Simulation summary

clean (100) facet of the cubic polymorph of TaN (distorted structure), surface Ta atom (bonded to 5 N, and to O of the adsorbate; 0.6 Å below the adsorbate-free surface's top heavy atom; one of 2 alike) beside intact adsorbed CF3COOH, coverage 0.65 per nm² by r²SCAN+rVV10 (remark: the thin slab distorts; the surface is metastable, as it has a lower form) → d_min(Ta–N) 2.19 angstrom, largest bonded Ta–N distance 2.23 angstrom, substrate–adsorbate bond distance d(Ta–O) 2.41 angstrom